{"formula": "(111) surface of TiN with a full NH overlayer where the next nitrogen layer would lie", "case": "O atom (bonded to Ti of the surface) of adsorbed atomic O, at a coverage of 1.08/nm²", "xc": "r2SCAN ΔSCF on r2SCAN+rVV10 geometries", "remark": "not checked against measurements; an idealized termination; a bond of the surface opens", "O 1s BE shift from O with 2 bonded H neighbors in H2O vapor (WF of the adsorbate-free surface added) [eV]": -8.40, "initial-state O 1s binding energy shift (vs. O bound to 2 H in gaseous H2O, work function of the adsorbate-free surface added) [eV]": -3.34, "final-state (FS) term of the O 1s CLS (ref. O bound to 2 H in H2O gas, adsorbate-free surface WF added) [eV]": -5.06}
{"formula": "Hf0.5Zr0.5O2/SiO2 on Si(001)", "case": "O atom (bonded to 1 Si at 1.59 Å and 1 Zr at 1.98 Å with an angle of 170°; 2.4 Å from the defect's centre; 0.1 Å into the amorphous SiO2 from the SiO2/Hf0.5Zr0.5O2 interface nearest the channel's lower face) at interstitial H (charge -1; 1.6 Å into the amorphous Hf0.5Zr0.5O2 from the SiO2/Hf0.5Zr0.5O2 interface nearest the channel's lower face) in a stack", "xc": "HSE06 ΔSCF", "remark": "atoms' shifts narrowly missed their lab check; one small model of the interface; includes a wider rearrangement of the stack", "O 1s CLS vs. the average BE in the interior of the defect-free a-SiO2 layer atop the channel [eV]": -1.39}
{"formula": "InGaZnO4 with an amorphous structure", "case": "hydroxyl's O at interstitial H (charge -1; with two electrons trapped on metals)", "xc": "LAK ΔSCF on r2SCAN geometries", "remark": "a learned potential made the glass; without the cell's charged background, about 0.2 eV higher per unit of positive charge; some sites may ionize in a larger cell; some sites aren't minima in HSE06; most sites include a lasting rearrangement of the glass; most sites are probably less stable than at charge +1", "O 1s ⟨ΔEb⟩ over 64 sites (zero at the mean O binding energy of the film without defects) [eV]": 1.21, "shift in O 1s core-electron binding energy (ΔCEBE) from the O average of the film without defects, minimum of 64 sites [eV]": 0.07, "highest of 64 site-resolved oxygen 1s binding-energy shifts, with the oxygen mean in the defect-free film taken as zero [eV]": 2.33, "avg. ΔBE(O 1s) (5 sites bonded to 2 Ga, vs. mean O BE of the defect-free film) [eV]": 1.57}
{"formula": "Si(001) with an overlayer of Al2O3", "case": "O atom (bonded to 3 Al at 1.79 to 1.94 Å; 6.4 Å from the defect's centre; 2.8 Å into the amorphous Al2O3 from the interface) at an O vacancy with added 2 H (charge 0; 0.2 Å into the Si from the interface) in a stack", "xc": "HSE06 ΔSCF", "remark": "atoms' shifts narrowly missed their lab check; one small model of the interface; includes a wider rearrangement of the stack", "O 1s XPS peak shift toward higher binding energy from the average position inside the amorphous Al2O3 before the defect is introduced [eV]": -0.42}
{"formula": "amorphous InGaZnO4 with an amorphous SiO2 overlayer (model #2)", "case": "O atom (bonded to 1 H at 0.97 Å, 1 Ga at 1.98 Å, 1 Zn at 2.22 Å and 1 In at 2.24 Å; bonded to the added H; 3.1 Å into the amorphous InGaZnO4 from the interface) at Mg on Ga's site with added H (charge 0; 3.3 Å into the amorphous InGaZnO4 from the interface) in a stack", "xc": "PBEsol ΔSCF on HSE06 geometries", "remark": "atoms' shifts narrowly missed their lab check; one small model of the interface", "O 1s XPS peak shift toward higher binding energy from the average position inside the amorphous InGaZnO4 before the defect is introduced [eV]": 1.55, "initial-state contribution to the O 1s core-level shift relative to the mean line position inside defect-free amorphous InGaZnO4 [eV]": 0.88, "final-state shift ΔEFS(O 1s) vs. the mean line inside a-InGaZnO4 without the defect [eV]": 0.67}
{"formula": "amorphous InGaZnO_x (In/Ga/Zn molar ratio 1/4/1)", "case": "O atom (of a hydroxyl; neighbours Ga at 2.03 Å (which has 5 O), In at 2.22 Å (6 O), In at 2.23 Å (5 O); H at 0.963 Å; 0.96 Å from the defect) at interstitial H (charge +1; as a hydroxyl; nearest metals Zn at 2.4 Å, Ga at 2.5 Å, Ga at 2.5 Å, In at 2.7 Å and In at 2.8 Å)", "xc": "HSE06 ΔSCF on r2SCAN geometries", "remark": "a learned potential made the glass; without the cell's charged background, about 0.2 eV higher per unit of positive charge", "XPS chemical shift ΔEb of the O 1s level relative to its mean in the defect-free film [eV]": 1.72}
{"formula": "amorphous GaZnO_x (Ga/Zn = 1/5)", "case": "O atom (neighbours Ga at 1.84 Å (which has 4 O), Zn at 1.93 Å (4 O), Zn at 1.96 Å (4 O); 3.05 Å from the defect) at an O vacancy holding one H (charge +1; as H on metal; the missing O was bonded to 4 Zn; nearest metals Zn at 1.9 Å, Zn at 2.0 Å, Zn at 2.0 Å, Zn at 2.4 Å and Zn at 3.1 Å)", "xc": "HSE06 ΔSCF on r2SCAN geometries", "remark": "not checked against measurements; a learned potential made the glass; without the cell's charged background, about 0.2 eV higher per unit of positive charge", "XPS chemical shift ΔEb of the O 1s level relative to its mean in the defect-free film [eV]": -0.04}
{"formula": "hydroxylated monoclinic ZrO2(-111), with 4.5 bridging OH per nm²", "case": "O atom (in C9H17N2O3Zr; bonded to C and O, and to Zr of the surface) of the adsorbed product of the step O-Zr(C5H5)(NMe2)2* + O3 → O-Zr(C5H5)(NMe2)(NMeCH2-OOOH)* (earlier: ZrCp(NMe2)3 binds at O-H and loses NMe2 as HNMe2), coverage 0.75 per nm²", "xc": "PBEsol ΔSCF on r2SCAN+rVV10 geometries", "remark": "not checked against measurements; the product may have lower forms; less sure, as electrons probably drifted into a level that the hole pulls down", "O 1s binding energy shift relative to O bonded to O in gas-phase O3 [eV]": -3.78}
{"formula": "non-crystalline Al2O3 layer over a non-crystalline In3GaZn2O8 underlayer", "case": "O atom (bonded to 3 Al at 1.77 to 1.87 Å; 2.5 Å from the defect's centre; 2.7 Å into the amorphous Al2O3 from the interface) at an O vacancy (charge 0; 3.3 Å into the amorphous Al2O3 from the interface) in a stack", "xc": "r2SCAN ΔSCF on HSE06 geometries", "remark": "atoms' shifts narrowly missed their lab check; one small model of the interface", "O 1s XPS peak shift toward higher binding energy from the average position inside the amorphous Al2O3 before the defect is introduced [eV]": 0.09}
{"formula": "rutile TiO2", "case": "defect pair of Al substituting for Ti and Mg substituting for Ti (AlTi–MgTi), charge -3, atom: O with 1 Ti at 1.79 Å, 1 Al at 1.87 Å and 1 Mg at 2.03 Å, 1.9 Å from the defect", "xc": "PBEsol ΔSCF on r2SCAN geometries", "remark": "such values missed their lab check", "O 1s core-electron binding energy shift (ΔCEBE) relative to the pristine lattice [eV]": -0.15}
{"formula": "amorphous InGaO_x (In/Ga = 1/2)", "case": "O atom (neighbours Ga at 1.94 Å (which has 6 O), In at 2.19 Å (5 O), In at 2.22 Å (6 O), In at 2.27 Å (6 O); 2.46 Å from the defect) at interstitial H (charge -1; as H on metal; nearest metals In at 1.7 Å, In at 2.3 Å, Ga at 3.0 Å, In at 3.1 Å and Ga at 3.1 Å)", "xc": "LAK ΔSCF on r2SCAN geometries", "remark": "not checked against measurements; a learned potential made the glass; usually not the lowest form at this charge; without the cell's charged background, about 0.2 eV higher per unit of positive charge", "XPS chemical shift ΔEb of the O 1s level relative to its mean in the defect-free film [eV]": -0.92}
{"formula": "AlN", "case": "defect pair of Li substituting for Al and O substituting for N (LiAl–ON), charge -1, atom: O with 3 Al at 1.85 to 1.86 Å and 1 Li at 2.18 Å, part of the defect", "xc": "HSE06 ΔSCF on r2SCAN geometries", "remark": "such values missed their lab check", "O 1s core-level shift with respect to O_N in the +1 charge state [eV]": -1.75}
{"formula": "α-cristobalite SiO2(101) with 4.9 Q³ silanols/nm²", "case": "O atom (in C4H12NO3Si; bonded to 2 O) of the adsorbed product of the step O-SiMe2(NMe2)* + O3 → O-SiMe(NMe2)(OOOMe)* (earlier: SiMe2(NMe2)2 binds at O-H and loses NMe2 as HNMe2), at a coverage of 0.61/nm²", "xc": "PBEsol ΔSCF on r2SCAN+rVV10 geometries", "remark": "not checked against measurements; the product may have lower forms; less sure, as electrons probably drifted into a level that the hole pulls down", "core-level O 1s binding-energy shift relative to O bonded to 2 O in gaseous O3 [eV]": -7.27}
{"formula": "h-BN", "case": "defect pair of a N antisite on the B site and O substituting for N (NB–ON), at the measured lattice, charge +1, atom: O with 2 B at 1.38 Å, part of the defect", "xc": "HSE06 ΔSCF on r2SCAN geometries", "remark": "such values missed their lab check", "O 1s core-level shift with respect to O_N in the +1 charge state [eV]": -3.28}
{"formula": "cubic Sc2O3", "sg": "Ia-3", "case": "Mg on Sc's site next to interstitial H, charge 0, on the Sc site with 6 O at 2.08 to 2.16 Å, atom: O with 3 Sc at 2.05 to 2.13 Å and 1 Mg at 2.09 Å, 2.1 Å from the defect", "xc": "r2SCAN ΔSCF", "remark": "such values missed their lab check", "O 1s core-electron binding energy shift (ΔCEBE) relative to the pristine lattice [eV]": -0.27, "initial-state O 1s binding-energy shift with respect to the pristine crystal [eV]": -0.36, "final-state contribution to the O 1s core-level shift relative to the perfect crystal [eV]": 0.09}
{"formula": "surface-hydroxylated m-HfO2(-111) (2.3 OH_t and 2.3 OH_br per nm²)", "case": "O atom (in C4H11O3Si; bonded to C and Si, and to Hf of the surface; one of 2 alike) of the adsorbed product of the step O-Si(OEt)3* + H2O → O-Si(OH)(OEt)2* + EtOH (earlier: Si(OEt)4 binds at O-H and loses OEt as EtOH), at a coverage of 0.76/nm²", "xc": "HSE06 ΔSCF on r2SCAN+rVV10 geometries", "remark": "not checked against measurements; the product may have lower forms", "shift in oxygen 1s binding energy from that of oxygen bonded to carbon and silicon in tetraethoxysilane vapour [eV]": -0.30}
{"formula": "non-crystalline Al2O3 layer over a non-crystalline InGaZnO4 underlayer", "case": "O atom (bonded to 1 Al at 1.77 Å, 1 Ga at 1.94 Å and 1 In at 2.19 Å; 2.3 Å from the defect's centre; 0.2 Å into the amorphous InGaZnO4 from the interface) at an O vacancy (charge 0; 0.2 Å into the amorphous InGaZnO4 from the interface) in a stack", "xc": "r2SCAN ΔSCF on HSE06 geometries", "remark": "atoms' shifts narrowly missed their lab check; one small model of the interface", "XPS binding-energy shift of O 1s from the same atom's defect-free value [eV]": -0.12}
{"formula": "amorphous HfO2 on amorphous InGa3Zn2O8", "case": "O atom (bonded to 3 Hf at 2.02 to 2.29 Å; 2.1 Å from the defect's centre; 5.6 Å into the amorphous HfO2 from the other interface) at an O vacancy (charge +2; 5.8 Å into the amorphous HfO2 from the interface) in a stack", "xc": "PBEsol ΔSCF on HSE06 geometries", "remark": "atoms' shifts narrowly missed their lab check; one small model of the interface", "XPS binding-energy shift of O 1s from the same atom's defect-free value [eV]": 0.51, "O 1s initial-state shift referenced to the same atom without the defect [eV]": 0.54, "final-state component of the O 1s CLS vs. the same atom in the defect-free cell [eV]": -0.03}
{"formula": "amorphous InGaZnO_x (In/Ga/Zn molar ratio 10/1/1)", "case": "O atom (of a hydroxyl; neighbours In at 2.14 Å (which has 6 O), In at 2.25 Å (6 O), In at 2.30 Å (6 O); H at 0.989 Å; 0.99 Å from the defect) at interstitial H (charge +1; as a hydroxyl; nearest metals In at 2.4 Å, In at 2.6 Å, In at 2.7 Å, In at 2.8 Å and In at 3.1 Å)", "xc": "r2SCAN ΔSCF", "remark": "a learned potential made the glass; without the cell's charged background, about 0.2 eV higher per unit of positive charge", "XPS chemical shift ΔEb of the O 1s level relative to its mean in the defect-free film [eV]": 1.90}
{"formula": "amorphous InZnO_x (In/Zn = 1/2)", "case": "O atom (neighbours Zn at 1.99 Å (which has 4 O), In at 2.08 Å (5 O), In at 2.14 Å (5 O); 2.47 Å from the defect) at an O vacancy holding one H (charge -1; as H on metal; the missing O was bonded to 2 In and 2 Zn; nearest metals In at 1.9 Å, Zn at 2.1 Å, Zn at 2.1 Å, In at 2.2 Å and Zn at 3.5 Å)", "xc": "r2SCAN ΔSCF", "remark": "not checked against measurements; a learned potential made the glass; it may ionize in a larger cell; metals trap two of the electrons, and in HSE06 such forms are almost never as stable as charge +1; without the cell's charged background, about 0.2 eV higher per unit of positive charge", "XPS chemical shift ΔEb of the O 1s level relative to its mean in the defect-free film [eV]": -0.56}
{"formula": "Ge(001) with an overlayer of HfO2", "case": "O atom (bonded to 1 P at 1.69 Å, 1 Ge at 1.93 Å and 1 Hf at 2.30 Å; bonded to the added P; 0.1 Å into the amorphous HfO2 from the interface) at a Ge dangling bond (backed by two Ge and one O) with P in place of the Ge (charge 0; 0.3 Å into the Ge from the interface) in a stack", "xc": "PBEsol ΔSCF on HSE06 geometries", "remark": "atoms' shifts narrowly missed their lab check; one small model of the interface; includes a wider rearrangement of the stack", "O 1s XPS peak shift toward higher binding energy from the average position inside the amorphous HfO2 before the defect is introduced [eV]": 2.19, "initial-state contribution to the O 1s core-level shift relative to the mean line position inside defect-free amorphous HfO2 [eV]": 2.71, "final-state shift ΔEFS(O 1s) vs. the mean line inside a-HfO2 without the defect [eV]": -0.52}
{"formula": "TaN(001)/a-Al2O3/TaN(001) stack", "case": "O atom (bonded to 2 Al at 1.70 to 1.74 Å with an angle of 126°; 4.0 Å into the amorphous Al2O3 from the electrode's outer plane) in a stack", "xc": "LAK ΔSCF on r2SCAN geometries", "remark": "atoms' shifts narrowly missed their lab check; one small model of the interface; the stack has a lower, rebuilt form; the shift's zero is unsure by a few tenths of an eV", "O 1s core-electron binding energy shift (ΔCEBE), zeroed at the mean for amorphous Al2O3 lying 3 to 5.5 Å from the metal [eV]": -0.83}
{"formula": "amorphous GaZnO_x (Ga/Zn = 1/1)", "case": "O atom (neighbours Ga at 1.82 Å (which has 4 O), Ga at 1.84 Å (4 O), Zn at 2.01 Å (4 O); 2.84 Å from the defect) at an O vacancy holding one H (charge +1; as H on metal; the missing O was bonded to 2 Ga and 1 Zn; nearest metals Ga at 1.8 Å, Zn at 2.0 Å, Ga at 2.8 Å, Ga at 3.5 Å and Ga at 3.6 Å)", "xc": "HSE06 ΔSCF on r2SCAN geometries", "remark": "not checked against measurements; a learned potential made the glass; without the cell's charged background, about 0.2 eV higher per unit of positive charge", "XPS chemical shift ΔEb of the O 1s level relative to its mean in the defect-free film [eV]": 0.32}
{"formula": "alpha-Al2O3", "sg": "R-3c", "case": "Ge on Al's site next to Ge on Al's site, charge 0, atom: O with 2 Al at 1.83 to 1.87 Å and 1 Ge at 1.91 Å, 1.9 Å from the defect", "xc": "PBEsol ΔSCF on r2SCAN geometries", "remark": "such values missed their lab check", "O 1s core-electron binding energy shift (ΔCEBE) relative to the pristine lattice [eV]": -0.33}